{"formula": "Sc3Sb2S", "sg": "P-3m1", "case": "(11-20) surface, 3.9 Å film", "xc": "r2SCAN+SOC", "density of states within about 0.2 eV of the Fermi level [states/eV per atom]": 0.535}
{"formula": "Ti6WAl5 intermetallic", "sg": "Cmmm, No. 65", "case": "(010) facet, film thickness 12.3 Å", "xc": "PBEsol", "surface energy [J/m²]": 1.90}